Q: What does r2SCAN give for tetragonal CuCaSF (P4/nmm)?
A: The low-frequency dielectric constant is 14.